LDA gives ordered Zr0.25Ti0.75GeSi [C222] (remark: doubtful: it includes the strain energy of another functional's geometry) a ΔH_mix relative to TiGeSi (F222) and ZrGeSi (F222) of 16.04 meV per atom.